DD-PBE0 run on H_i in low-density a-InGaZnO4 (ρ = 5.53 g/cm³), 168-atom model no. 1, E_F = E_CBM, chemical potential from ½H2 (remark: a learned potential made the glass; the activation energy is too high, to judge by measurements) finished: sum of the lowest formation energy and the long-range migration barrier, charge +1 = 0.84 eV